- tetragonal NaYTe2 (I41/amd, tetragonal): HSE06 computed minimum direct band gap 1.70 eV
- ThPt5Ge (R-3m): r2SCAN net magnetic moment μ 0.0 μB/atom
- Sc2Ni2Sn (P4/mbm), compare: mixture: BEEF-vdW energy of formation ΔEf at the BEEF-vdW level -0.606 eV/atom, Bayesian error estimate for the energy of formation (BEEF-vdW) 0.067 eV/atom, ensemble spread of the energy of decomposition into competing phases 39 meV atom⁻¹, fraction of ensemble samples in which its formation from the competing phases is energetically favourable 81 %
- rhombohedral ZnMn3O6 (R3, rhombohedral): r²SCAN+U computed minimum direct band gap 1.35 eV
- orthorhombic ScGa4 (Imma, orthorhombic): r2SCAN ΔEf -0.3 eV/atom
- orthorhombic Na3Mn2FeSb3 (Cmme, orthorhombic): r2SCAN crystal density 4.58 g/cc, cohesion energy 2.84 eV/atom
- triclinic NaCr5Se8 (P-1, triclinic): r2SCAN maximum local moment m_max 3.20 Bohr magnetons, saturation magnetization 0.60 T, magnitude of the spin polarisation P at the Fermi energy 100 %, energy gain of the FM state over the most stable alternative spin configuration 13 meV per magnetic atom
- tetragonal SmHg2Ga2 (I4/mmm, tetragonal): r2SCAN ΔEf -0.4 eV/atom